Simulation summary

We ran r²SCAN on the (100) tetragonal Ca4SrBa15 surface [#123] (Ba5SrCa4 termination above 10 Ba) and found that its work function Φ is 2.5 eV.

We ran r²SCAN on the (110) orthorhombic BaSi surface [#63] (Ba termination above Si) and found that its work function Φ is 1.8 eV.

We ran r²SCAN on the (10-10) surface of Ni2Ga [P63/mmc] (ending in half a plane of Ni over NiGa) and found that its work function Φ is 4.7 eV.

We ran r²SCAN on the (001) monoclinic W17O47 surface [#10] (O termination above O and WO) and found that its work function Φ is 6.4 eV.

When the (10-11) trigonal AlYSi2 surface [#164] (Si termination above Al) is calculated with r²SCAN, the work function Φ is 3.9 eV.

We ran r²SCAN on the (112) tetragonal Sn2BeMgP4 surface [#82] (2 P (out of 3 P) termination above MgBeSn2) and found that its work function Φ is 5.2 eV.

When the (100) tetragonal Sn3Ge surface [#115] (SnGe termination above 2 Sn) is calculated with r²SCAN, the work function Φ is 4.5 eV.

When the (001) tetragonal Pt3NiMg4 surface [#139] (half a layer of NiPt termination above 2 Mg) is calculated with r²SCAN, the work function Φ is 4.0 eV.

When the (0001) hexagonal Sc7P3 surface [#186] (half a layer of Sc termination above 3 P) is calculated with r²SCAN, the work function Φ is 2.9 eV.

When the (111) surface of HoAu [Pm-3m] (ending in Au over Ho) is calculated with r²SCAN, the work function Φ is 3.5 eV.

We ran r²SCAN on the (101) surface of MgB4 [Pnma] (ending in 2 B over B) and found that its work function Φ is 4.2 eV.

When the (001) MAB phase AlMn2B2 surface (half a layer of Mn termination above AlB2) is calculated with r²SCAN, the work function Φ is 3.6 eV.

When the (0001) trigonal IrScCaO6 surface [#163] (3 O termination above ScIr) is calculated with r²SCAN, the work function Φ is 7.7 eV.

We ran r²SCAN on the (100) surface of Nb3Bi [Pm-3n] (ending in Nb2Bi over Nb) and found that its work function Φ is 3.9 eV.

When the (100) tetragonal SnNi2Sc2 surface [#127] (Sc termination above Ni) is calculated with r²SCAN, the work function Φ is 3.3 eV.

When the (110) A-site-ordered perovskite Fe4Cu3SrO12 surface (2 O termination above Cu2Fe2O2) is calculated with r²SCAN, the work function Φ is 6.3 eV.

We ran r²SCAN on the (101) surface of Pr2Ni2Sn [Immm] (ending in Sn over Pr) and found that its work function Φ is 4.0 eV.

We ran r²SCAN on the (001) orthorhombic Al10Fe2Th surface [#63] (Al termination above Al and Fe2Al2) and found that its work function Φ is 4.2 eV.

When the (111) NaZn13-type Cu13La surface (half a layer of La termination above 3 Cu) is calculated with r²SCAN, the work function Φ is 3.8 eV.

When the (11-20) surface of LaMgPt [P-62m] (ending in 2 Mg over 3 Pt) is calculated with r²SCAN, the work function Φ is 3.3 eV.

We ran r²SCAN on the (111) cubic Laves phase Al2Tm surface (half a layer of Tm termination above Al) and found that its work function Φ is 3.7 eV.

We ran r²SCAN on the (100) cubic PtRhMg2 surface [#225] (2 Mg termination above RhPt) and found that its work function Φ is 2.8 eV.

When the (001) tetragonal RhMnSrGe2 surface [#119] (Ge termination above MnRh) is calculated with r²SCAN, the work function Φ is 4.8 eV.

We ran r²SCAN on the (110) C15 Pt2Ca surface (half a layer of Pt termination above CaPt) and found that its work function Φ is 4.1 eV.